Computed values

Task: estimate the PBEsol result for the (101) surface of CaCu4Zn2 (I4/mmm) (11.7 Å film) (remark: doubtful).
Answer: density of states within about 0.2 eV of the Fermi level 0.319 states/eV per atom

Q: What does HISS give for the (11-20) facet of Cd2Th (P6/mmm) (10.0 Å thick) (remark: doubtful)?
A: The density of states within about 0.2 eV of the Fermi level is 0.680 states/eV per atom.

Q: What does r2SCAN give for a slab model of the (100) surface of Hf2Te (around 8 Å in thickness)?
A: The density of states within about 0.2 eV of the Fermi level is 0.812 states/eV per atom.

Q: What does PBEsol give for the (101) facet of Ni4LaSi2 (I4/mcm) (7.7 Å thick)?
A: The density of states within about 0.2 eV of the Fermi level is 0.701 states/eV per atom.

Task: estimate the r2SCAN result for the (110) facet of Ta2CN (Cmc2_1) (12.4 Å thick).
Answer: density of states within about 0.2 eV of the Fermi level 0.432 states/eV per atom

Q: What does HSE06 give for W3V3Ge2 (R32)?
A: The density of states within about 0.2 eV of the Fermi level is 0.319 states/eV per atom.

Q: What does LDA give for the (10-10) facet of ScCaSe2 (R-3m) (4.5 Å thick)?
A: The density of states within about 0.2 eV of the Fermi level is 0.783 states/eV per atom.

Q: What does LDA give for the (001) facet of Ti3Sc (Pmmn) (15.7 Å thick)?
A: The density of states within about 0.2 eV of the Fermi level is 1.400 states/eV per atom.

Q: What does r²SCAN+rVV10 give for the (11-20) facet of Al6Cu3Co (P3m1) (6.1 Å thick)?
A: The density of states within about 0.2 eV of the Fermi level is 0.383 states/eV per atom.

Q: What does optB88-vdW give for the (001) surface of SrBiAs (Cmcm) (4.3 Å film) (remark: doubtful)?
A: The density of states within about 0.2 eV of the Fermi level is 0.966 states/eV per atom.

Task: estimate the PBEsol result for Al2InNiIr2Ti3 (Amm2).
Answer: density of states within about 0.2 eV of the Fermi level 0.384 states/eV per atom, shear modulus (Hill average) 85.44 GPa, Young's modulus (Hill average) 220.6 GPa, Poisson's ratio (Hill average) 0.291, longitudinal speed of sound in a polycrystal 5.597 km/s and transverse speed of sound in a polycrystal 3.038 km/s

Q: What does PBEsol give for the (100) facet of CoRhCaP2 (I-4m2) (7.8 Å thick)?
A: The density of states within about 0.2 eV of the Fermi level is 0.477 states/eV per atom and the largest spin moment on one atom is 0.000 μB.

Q: What does vdW-DF give for the (001) facet of Rh2Cr (I4_1/amd) (22.6 Å thick)?
A: The density of states within about 0.2 eV of the Fermi level is 1.033 states/eV per atom, the spin polarisation near the Fermi level is 38.82 % and the largest spin moment on one atom is 3.050 μB.

Task: estimate the PBEsol result for the (110) facet of Mo2TiZr3N6 (C2/m) (8.9 Å thick).
Answer: density of states within about 0.2 eV of the Fermi level 0.394 states/eV per atom

Q: What does PBEsol give for the (110) surface of Ti3Co2Cu (P4/mmm) (6.3 Å film)?
A: The density of states within about 0.2 eV of the Fermi level is 1.024 states/eV per atom and the largest spin moment on one atom is 0.000 μB.

Task: estimate the LDA result for In5NiCo4 (P4/mmm).
Answer: density of states within about 0.2 eV of the Fermi level 0.627 states/eV per atom, spin polarisation near the Fermi level 8.55 % and largest spin moment on one atom 0.636 μB

Task: estimate the LDA result for the (010) surface of Sc6SiSe5 (C2/m) (11.5 Å film).
Answer: density of states within about 0.2 eV of the Fermi level 0.627 states/eV per atom

Q: What does PBEsol give for the (111) facet of Ir3Mn (Pm-3m) (6.5 Å thick)?
A: The density of states within about 0.2 eV of the Fermi level is 1.277 states/eV per atom, the spin polarisation near the Fermi level is 21.40 % and the largest spin moment on one atom is 3.018 μB.

Task: estimate the PBEsol result for the (11-20) surface of In2Ga2PSb3 (R-3m) (9.9 Å film) (remark: doubtful).
Answer: density of states within about 0.2 eV of the Fermi level 0.420 states/eV per atom

Q: What does PBEsol give for the (11-20) facet of PtRhLa2P2 (P-6m2) (4.1 Å thick)?
A: The density of states within about 0.2 eV of the Fermi level is 0.966 states/eV per atom.

Q: What does r²SCAN+rVV10 give for the (110) facet of Al5CuNi3Ir (P4mm) (6.2 Å thick)?
A: The density of states within about 0.2 eV of the Fermi level is 0.435 states/eV per atom.

Q: What does MS0 give for PuCl3 (P63/m) (remark: doubtful)?
A: The density of states within about 0.2 eV of the Fermi level is 1.561 states/eV per atom and the spin polarisation near the Fermi level is 100 %.

Task: estimate the r²SCAN-L result for the (110) surface of Ir4Ni5 (I4/mmm) (11.0 Å film).
Answer: density of states within about 0.2 eV of the Fermi level 1.670 states/eV per atom

Task: estimate the HSE06 result for a slab model of the (001) surface of Ta3Hf2 (around 9 Å thick, {433} surface in the parent cubic setting, substitutional Zr on the outermost Hf sites).
Answer: density of states within about 0.2 eV of the Fermi level 0.761 states/eV per atom

Q: What does HSE06 give for a 2D form of MoZrTe4 (Cm) (number of layers: 2) (remark: doubtful: the average over energy may be far from the value at the Fermi level itself, and can even change the other way)?
A: The density of states within about 0.2 eV of the Fermi level is 0.284 states/eV per atom.

Task: estimate the HSE12s+SOC result for the (100) facet of Mo3W2Nb (Cmmm) (9.0 Å thick).
Answer: density of states within about 0.2 eV of the Fermi level 0.561 states/eV per atom

Q: What does HSE06 give for the (110) facet of InZnPd2 (Fm-3m) (4.4 Å thick)?
A: The density of states within about 0.2 eV of the Fermi level is 0.349 states/eV per atom.

Task: estimate the LDA result for the (001) facet of NiInO3 (Pnma) (7.6 Å thick).
Answer: density of states within about 0.2 eV of the Fermi level 0.480 states/eV per atom, spin polarisation near the Fermi level -21.83 % and largest spin moment on one atom 0.597 μB

Task: estimate the PBEsol result for the (11-20) facet of GaCu2NiSc4 (R-3m) (4.5 Å thick).
Answer: density of states within about 0.2 eV of the Fermi level 1.077 states/eV per atom

Q: What does r2SCAN give for the (11-20) facet of Al3NiPt (P3m1) (6.2 Å thick)?
A: The density of states within about 0.2 eV of the Fermi level is 0.442 states/eV per atom.

Task: estimate the r2SCAN result for the (101) facet of Mg4Ca3 (I4/mmm) (3.7 Å thick).
Answer: density of states within about 0.2 eV of the Fermi level 1.021 states/eV per atom

Task: estimate the PBEsol result for the (101) facet of Zn2RuSc2 (I4/mmm) (6.3 Å thick).
Answer: density of states within about 0.2 eV of the Fermi level 0.789 states/eV per atom